Simulation summary

trigonal CaZn2N2 (space group P-3m1) by r²SCAN → electronic permittivity by r2SCAN 6.98
ZrGeO4 (space group I41/a) by r²SCAN → electronic permittivity by r2SCAN 4.53
monoclinic scandium borate (space group C2/c) by r²SCAN → electronic permittivity by r2SCAN 3.83
trigonal MgBe2N2 (space group P-3m1) by r²SCAN → electronic permittivity by r2SCAN 4.37
scheelite hafnium germanate by r²SCAN → electronic permittivity by r2SCAN 4.35
orthorhombic magnesium tantalate (space group Pbcn) by r²SCAN → electronic permittivity by r2SCAN 4.19
Be2PbSiP4 (space group I-4) by r²SCAN → electronic permittivity by r2SCAN 11.48
GeSi7 (space group I213) by r²SCAN → electronic permittivity by r2SCAN 12.01